Within PBEsol, ilmenite-type MgGeO3 (space group R-3) is found to have a cell parameter a of 4.962 angstrom, a unit cell dimension c of 13.76 angstrom, a density of 4.923 g/cm^3, an average nearest-neighbor distance of 1.902 angstrom and a mean separation ⟨d⟩ between magnesium and its 6 closest neighbors of 2.099 angstrom. As measured, it has a = 4.94, c = 13.76 Å (hexagonal, single crystal) and a density of 4.97 g/cm³ (ilmenite).
PbSi2CGe2 (space group P3m1, trigonal) (under biaxial strain of +2% in the (11-20) plane) was studied in r2SCAN+rVV10, where its N(E) within ~0.2 eV of EF equals 0.050 states/eV per atom, its total energy per atom referenced to zero strain equals 9.261 meV atom⁻¹ and its average in-plane stress (σxx + σyy)/2 (tensile > 0) equals 3.593 GPa.
Within HSE06, Ga4N3As (space group Pmm2, orthorhombic) is found to have a volume of 13.7 Å³/atom.
Within r2SCAN, TaCuAl (space group P-62m) (on the lattice of TaIrAl) is found to have an average nearest-neighbor distance of 2.667 angstrom and an average nearest-neighbor distance at the 11-coordinate Cu site of 2.743 angstrom.
Within r2SCAN, ZrSi2Ge3 (space group P3m1) is found to have an enthalpy of formation of 0.17 eV per atom.
Al3P2As (space group P-4m2) was studied in GFN1-xTB (tight binding), where its B0 equals 69 GPa.
TaSrNO2 (space group P4mm, tetragonal) was studied in SevenNet-l3i5 (machine-learned potential), where its B0 equals 134 GPa.
Al2AgNaS4 (space group I-4, tetragonal) was studied in PBEsol (remark: without LO-TO splitting), where its top zone-centre optical mode equals 439 cm⁻¹.
Within r2SCAN+rVV10, ordered Cd0.25Hg0.25Zn0.5S (space group R3m, rhombohedral) is found to have a volume of 22.2 Å³/atom.
Within SevenNet-l3i5+D3(BJ) (machine-learned potential), HfSeS4 (space group P-1, triclinic) (remark: doubtful: it relaxed to a cell whose proportions differ from the given one's by over 8%) is found to have a volume of 20.2 Å³/atom.
ordered Cs0.5Na0.5H (space group R3m, rhombohedral) was studied in MACE-MPA-0 (machine-learned potential) (remark: without LO-TO splitting), where its top zone-centre optical mode equals 820 cm⁻¹.
Within LDA, Zn2Fe (space group Cmcm, orthorhombic) is found to have a net spin moment of 0.72 μ_B/atom.
IrTa (space group Pnma, orthorhombic) was studied in HSE06 (remark: doubtful: it includes the strain energy of another functional's geometry), where its enthalpy of formation equals -0.74 eV per atom.
Within PET-OMat-S (machine-learned potential), Al2GaN3 (space group P3m1, trigonal) (under biaxial strain of +2% in the (0001) plane) is found to have a volume of 11.4 Å³/atom.
AlCuBe2Te4 (space group I-42m, tetragonal) (under an applied pressure of 4.5 GPa) was studied in vdW-DF2, where its lowest optical phonon frequency at Γ (imaginary shown as negative) equals 73.26 cm⁻¹.
ordered Ga1.5Al1.5P2Bi (space group Pmm2, orthorhombic) was studied in HSE06, where its calculated bandgap energy equals 0.87 eV.
Within HSE06, GaRu4Sr2GeAs2 (space group Amm2, orthorhombic) is found to have a volume of 19.1 Å³/atom.
Within HSE06, Ag2O3 (space group Fdd2, orthorhombic) (remark: doubtful: it includes the strain energy of another functional's geometry) is found to have an enthalpy of formation of 0.28 eV per atom. In the lab, Ag2O3 (Fdd2) shows a formation enthalpy of 33.9 kJ/mol (298 K).
Within LDA (VWN), ordered HfS0.5SeTe0.5 (space group P3m1, trigonal) is found to have a N(E) within ~0.2 eV of EF of 0.211 states/eV per atom.
ordered Hg0.25Zn0.75S0.25Se0.75 (space group P3m1, trigonal) was studied in DSH, where its calculated bandgap energy equals 1.56 eV.
ZrSiC2 (space group P63mc, hexagonal) was studied in r2SCAN+rVV10, where its hole effective mass (harmonic mean over directions) equals 0.287 m_0.
Within PBEsol, SrH4O2Br2 (space group C2/m, monoclinic) is found to have an enthalpy of formation of -1.50 eV per atom. Experimentally, SrH4O2Br2 (phase not stated) has a formation enthalpy of -1330 kJ/mol, or -1.53 eV/atom (single crystal).
TlKTeSe4 (space group Cm, monoclinic) (under biaxial strain of +1.6% in the (001) plane) was studied in PBEsol (remark: without LO-TO splitting), where its top zone-centre optical mode equals 234 cm⁻¹.
MgHgO2 (space group R-3m) (at 16 GPa) was studied in r2SCAN+D3(BJ), where its calculated bandgap energy equals 1.99 eV.